Relaxed structures from a DFT study of the reaction WF6 → WF5* + F* (dissociative adsorption) on bare MgO(100)

They can include metastable forms and reference structures, such as a clean host or a free molecule. Learned potentials proposed many of the starting structures, and made any amorphous part.

A slab (F6Mg48O48W), relaxed in r2SCAN+rVV10 with the first 32 atoms held:
103
Lattice="11.8655 0 0 0 11.8655 0 0 0 22.5" pbc="T T F"
O 1.464 1.476 6
O 4.431 1.476 6
O 7.397 1.476 6
O 10.364 1.476 6
Mg 2.948 2.96 6.04
Mg 5.915 2.96 6.04
Mg 8.881 2.96 6.04
Mg 11.847 2.96 6.04
O 1.464 4.442 6
O 4.431 4.442 6
O 7.397 4.442 6
O 10.364 4.442 6
Mg 2.948 5.926 6.04
Mg 5.915 5.926 6.04
Mg 8.881 5.926 6.04
Mg 11.847 5.926 6.04
O 1.464 7.408 6
O 4.431 7.408 6
O 7.397 7.408 6
O 10.364 7.408 6
Mg 2.948 8.892 6.04
Mg 5.915 8.892 6.04
Mg 8.881 8.892 6.04
Mg 11.847 8.892 6.04
O 1.464 10.375 6
O 4.431 10.375 6
O 7.397 10.375 6
O 10.364 10.375 6
Mg 2.948 11.859 6.04
Mg 5.915 11.859 6.04
Mg 8.881 11.859 6.04
Mg 11.847 11.859 6.04
Mg 7.398 4.442 8.037
Mg 1.465 1.471 8.115
Mg 4.425 1.47 8.121
Mg 7.398 1.481 8.147
Mg 10.37 1.47 8.121
O 2.948 2.955 8.11
O 11.846 2.955 8.111
Mg 1.465 4.442 8.111
Mg 4.433 4.442 8.138
Mg 10.362 4.442 8.138
O 2.949 5.929 8.111
O 11.846 5.929 8.11
Mg 1.465 7.413 8.116
Mg 4.425 7.415 8.121
Mg 7.397 7.404 8.147
Mg 10.37 7.416 8.121
O 2.945 8.895 8.112
O 5.913 8.889 8.116
O 8.882 8.889 8.116
O 11.85 8.895 8.112
Mg 1.465 10.375 8.114
Mg 4.428 10.375 8.118
Mg 7.397 10.375 8.115
Mg 10.367 10.375 8.119
O 2.945 11.855 8.112
O 5.913 11.862 8.117
O 8.882 11.861 8.116
O 11.85 11.855 8.112
O 5.94 2.984 8.164
O 8.856 2.983 8.164
O 5.94 5.901 8.164
O 8.855 5.901 8.164
O 4.402 1.448 10.22
O 10.393 1.447 10.219
O 1.465 1.476 10.228
O 7.397 1.477 10.225
Mg 2.932 2.958 10.194
Mg 11.864 2.957 10.194
O 1.465 4.443 10.225
O 4.417 4.442 10.196
O 10.379 4.443 10.195
Mg 2.931 5.927 10.194
Mg 11.863 5.926 10.194
O 1.464 7.409 10.228
O 4.401 7.438 10.219
O 7.398 7.408 10.225
O 10.393 7.437 10.219
Mg 2.942 8.898 10.199
Mg 5.913 8.906 10.202
Mg 8.882 8.905 10.202
Mg 11.853 8.897 10.199
O 1.465 10.375 10.232
O 4.431 10.375 10.231
O 7.397 10.375 10.229
O 10.364 10.375 10.231
Mg 5.913 11.844 10.202
Mg 8.882 11.844 10.202
Mg 2.942 11.852 10.199
Mg 11.853 11.853 10.198
Mg 5.816 2.872 10.296
Mg 8.98 2.872 10.297
Mg 5.814 6.013 10.295
Mg 8.98 6.012 10.294
O 7.398 4.443 10.748
F 5.968 3.199 12.326
F 8.829 3.199 12.324
F 5.964 5.684 12.323
F 8.832 5.684 12.325
W 7.398 4.445 12.688
F 7.4 3.287 14.146
F 7.396 5.608 14.142

A slab (F6Mg48O48W), relaxed in r2SCAN+rVV10 with the first 32 atoms held:
103
Lattice="11.8655 0 0 0 11.8655 0 0 0 22.5" pbc="T T F"
O 1.464 1.476 6
O 4.431 1.476 6
O 7.397 1.476 6
O 10.364 1.476 6
Mg 2.948 2.96 6.04
Mg 5.915 2.96 6.04
Mg 8.881 2.96 6.04
Mg 11.847 2.96 6.04
O 1.464 4.442 6
O 4.431 4.442 6
O 7.397 4.442 6
O 10.364 4.442 6
Mg 2.948 5.926 6.04
Mg 5.915 5.926 6.04
Mg 8.881 5.926 6.04
Mg 11.847 5.926 6.04
O 1.464 7.408 6
O 4.431 7.408 6
O 7.397 7.408 6
O 10.364 7.408 6
Mg 2.948 8.892 6.04
Mg 5.915 8.892 6.04
Mg 8.881 8.892 6.04
Mg 11.847 8.892 6.04
O 1.464 10.375 6
O 4.431 10.375 6
O 7.397 10.375 6
O 10.364 10.375 6
Mg 2.948 11.859 6.04
Mg 5.915 11.859 6.04
Mg 8.881 11.859 6.04
Mg 11.847 11.859 6.04
Mg 1.465 1.476 8.119
Mg 4.432 1.477 8.121
Mg 7.397 1.48 8.123
Mg 10.363 1.477 8.122
O 2.947 2.96 8.12
O 5.913 2.959 8.126
O 8.881 2.959 8.126
O 11.847 2.96 8.12
Mg 1.464 4.443 8.12
Mg 4.432 4.441 8.121
Mg 7.397 4.439 8.125
Mg 10.363 4.441 8.121
O 2.947 5.926 8.12
O 5.914 5.927 8.119
O 8.881 5.927 8.119
O 11.847 5.926 8.12
Mg 1.465 7.408 8.12
Mg 4.431 7.409 8.12
Mg 7.397 7.409 8.119
Mg 10.364 7.409 8.12
O 2.948 8.891 8.119
O 5.914 8.892 8.12
O 8.881 8.892 8.119
O 11.847 8.891 8.12
Mg 1.465 10.375 8.119
Mg 4.431 10.375 8.119
Mg 7.397 10.375 8.12
Mg 10.365 10.375 8.12
O 2.947 11.857 8.119
O 5.915 11.858 8.12
O 8.88 11.858 8.12
O 11.847 11.857 8.119
O 1.465 1.476 10.24
O 4.426 1.471 10.236
O 7.397 1.466 10.241
O 10.369 1.471 10.236
Mg 2.946 2.958 10.199
Mg 5.905 2.958 10.225
Mg 8.89 2.957 10.226
Mg 11.849 2.958 10.199
O 1.465 4.443 10.241
O 4.427 4.447 10.24
O 7.398 4.448 10.234
O 10.368 4.447 10.24
Mg 2.947 5.926 10.2
Mg 5.915 5.929 10.197
Mg 8.88 5.929 10.197
Mg 11.848 5.926 10.2
O 1.464 7.409 10.241
O 4.431 7.41 10.241
O 7.398 7.411 10.238
O 10.364 7.41 10.24
Mg 2.948 8.892 10.2
Mg 5.915 8.891 10.2
Mg 8.88 8.891 10.2
Mg 11.847 8.892 10.2
O 1.464 10.374 10.24
O 4.43 10.374 10.24
O 7.397 10.374 10.241
O 10.364 10.373 10.24
Mg 2.947 11.858 10.199
Mg 5.911 11.855 10.199
Mg 8.884 11.854 10.199
Mg 11.848 11.858 10.199
F 6.098 2.994 12.515
F 8.698 2.99 12.51
F 7.403 5.137 13.227
W 7.401 3.385 13.78
F 7.4 1.62 14.296
F 6.094 3.761 15.012
F 8.716 3.756 15.006

A slab (F6Mg48O48W), relaxed in r2SCAN+rVV10 with the first 32 atoms held:
103
Lattice="11.8655 0 0 0 11.8655 0 0 0 22.5" pbc="T T F"
O 1.464 1.476 6
O 4.431 1.476 6
O 7.397 1.476 6
O 10.364 1.476 6
Mg 2.948 2.96 6.04
Mg 5.915 2.96 6.04
Mg 8.881 2.96 6.04
Mg 11.847 2.96 6.04
O 1.464 4.442 6
O 4.431 4.442 6
O 7.397 4.442 6
O 10.364 4.442 6
Mg 2.948 5.926 6.04
Mg 5.915 5.926 6.04
Mg 8.881 5.926 6.04
Mg 11.847 5.926 6.04
O 1.464 7.408 6
O 4.431 7.408 6
O 7.397 7.408 6
O 10.364 7.408 6
Mg 2.948 8.892 6.04
Mg 5.915 8.892 6.04
Mg 8.881 8.892 6.04
Mg 11.847 8.892 6.04
O 1.464 10.375 6
O 4.431 10.375 6
O 7.397 10.375 6
O 10.364 10.375 6
Mg 2.948 11.859 6.04
Mg 5.915 11.859 6.04
Mg 8.881 11.859 6.04
Mg 11.847 11.859 6.04
Mg 7.37 4.409 8.014
O 8.88 0.002 8.128
Mg 1.475 1.469 8.113
Mg 4.458 1.483 8.139
Mg 10.372 1.462 8.106
O 2.938 2.974 8.113
O 5.937 2.98 8.076
O 11.839 2.966 8.118
Mg 1.475 4.442 8.107
Mg 10.366 4.446 8.124
O 2.96 5.919 8.135
O 11.842 5.93 8.121
Mg 1.472 7.413 8.119
Mg 4.415 7.413 8.115
Mg 7.395 7.407 8.138
Mg 10.382 7.433 8.106
O 2.942 8.886 8.113
O 5.915 8.875 8.124
O 8.881 8.886 8.123
O 11.85 8.896 8.111
Mg 1.467 10.377 8.107
Mg 4.433 10.392 8.131
Mg 7.382 10.397 8.13
Mg 10.361 10.384 8.118
O 2.932 11.844 8.103
O 5.916 11.852 8.146
O 11.844 11.856 8.109
Mg 7.351 1.499 8.175
O 8.876 3.002 8.152
Mg 4.47 4.391 8.184
O 5.941 5.894 8.188
O 8.857 5.902 8.168
O 4.288 1.445 10.144
O 1.44 1.475 10.223
O 10.409 1.457 10.225
O 7.482 1.58 10.217
Mg 0.015 2.948 10.194
Mg 2.93 2.948 10.177
Mg 9.021 2.853 10.208
O 1.457 4.445 10.233
O 10.337 4.456 10.245
Mg 0.015 5.937 10.197
Mg 2.929 5.92 10.217
Mg 9.021 6.073 10.223
O 1.465 7.408 10.238
O 4.397 7.429 10.23
O 7.404 7.373 10.239
O 10.407 7.455 10.219
Mg 2.937 8.898 10.2
Mg 5.902 8.896 10.198
Mg 8.887 8.933 10.201
Mg 11.859 8.913 10.196
O 4.408 10.335 10.234
O 1.454 10.372 10.229
O 7.402 10.356 10.244
O 10.362 10.385 10.234
Mg 2.924 11.846 10.193
Mg 8.87 11.86 10.212
Mg 11.852 11.855 10.194
O 4.462 4.429 10.332
Mg 5.777 6.02 10.265
Mg 5.873 11.753 10.427
Mg 5.756 2.445 10.901
O 7.508 4.534 10.866
F 5.842 0.834 12.115
F 6.179 5.98 12.545
F 8.858 5.961 12.553
W 7.513 4.66 12.664
F 8.759 3.289 12.798
F 6.12 3.405 12.781
F 7.511 4.88 14.516

A slab (F6Mg48O48W), relaxed in r2SCAN+rVV10 with the first 32 atoms held:
103
Lattice="11.8655 0 0 0 11.8655 0 0 0 22.5" pbc="T T F"
O 1.464 1.476 6
O 4.431 1.476 6
O 7.397 1.476 6
O 10.364 1.476 6
Mg 2.948 2.96 6.04
Mg 5.915 2.96 6.04
Mg 8.881 2.96 6.04
Mg 11.847 2.96 6.04
O 1.464 4.442 6
O 4.431 4.442 6
O 7.397 4.442 6
O 10.364 4.442 6
Mg 2.948 5.926 6.04
Mg 5.915 5.926 6.04
Mg 8.881 5.926 6.04
Mg 11.847 5.926 6.04
O 1.464 7.408 6
O 4.431 7.408 6
O 7.397 7.408 6
O 10.364 7.408 6
Mg 2.948 8.892 6.04
Mg 5.915 8.892 6.04
Mg 8.881 8.892 6.04
Mg 11.847 8.892 6.04
O 1.464 10.375 6
O 4.431 10.375 6
O 7.397 10.375 6
O 10.364 10.375 6
Mg 2.948 11.859 6.04
Mg 5.915 11.859 6.04
Mg 8.881 11.859 6.04
Mg 11.847 11.859 6.04
Mg 1.472 1.479 8.132
Mg 4.409 1.472 8.129
Mg 7.397 1.468 8.121
Mg 10.378 1.462 8.107
O 8.868 2.972 8.128
O 11.834 2.954 8.113
Mg 1.474 4.434 8.138
Mg 4.424 4.443 8.133
Mg 7.391 4.446 8.063
Mg 10.369 4.442 8.118
O 2.966 5.912 8.147
O 8.869 5.916 8.128
O 11.836 5.926 8.113
Mg 1.465 7.412 8.12
Mg 4.423 7.413 8.132
Mg 7.395 7.413 8.127
Mg 10.377 7.422 8.107
O 2.944 8.894 8.104
O 5.922 8.89 8.111
O 8.883 8.89 8.113
O 11.843 8.896 8.107
Mg 1.464 10.376 8.113
Mg 4.425 10.376 8.113
Mg 7.398 10.375 8.111
Mg 10.369 10.376 8.114
O 2.94 11.854 8.104
O 5.92 11.86 8.109
O 8.884 11.858 8.111
O 11.845 11.856 8.111
O 2.967 2.974 8.15
O 5.918 2.99 8.174
O 5.919 5.898 8.179
O 4.412 1.419 10.182
O 1.442 1.454 10.227
O 7.429 1.484 10.204
O 10.377 1.46 10.224
Mg 8.958 2.873 10.189
Mg 11.858 2.954 10.2
O 1.42 4.433 10.188
O 10.308 4.442 10.244
F 7.473 4.455 10.173
Mg 11.861 5.927 10.202
Mg 8.963 6.011 10.189
O 1.44 7.432 10.201
O 7.432 7.401 10.22
O 10.38 7.424 10.224
O 4.423 7.462 10.191
Mg 2.943 8.901 10.201
Mg 5.904 8.922 10.197
Mg 8.887 8.91 10.198
Mg 11.855 8.899 10.197
O 1.464 10.374 10.224
O 4.431 10.374 10.218
O 7.397 10.375 10.226
O 10.362 10.375 10.228
Mg 2.943 11.846 10.2
Mg 5.902 11.832 10.197
Mg 8.885 11.841 10.196
Mg 11.855 11.85 10.202
Mg 5.858 2.798 10.268
Mg 2.876 5.976 10.273
Mg 5.877 6.083 10.332
Mg 2.885 2.911 10.379
O 4.491 4.458 10.503
F 5.907 3.152 12.141
F 3.076 5.676 12.182
F 3.248 3.151 12.353
O 5.873 5.687 12.361
W 4.603 4.569 12.736
F 5.05 3.516 14.21
F 4.05 5.569 14.22
